Calculated properties

compound & space group & theory & CIELAB lightness L* & CIELAB a* & colour coordinate b* & chroma (C*ab) \\
\hline
Y4MgCu5 & P4/mmm & r²SCAN & 77 & 1 & 10 & 10 \\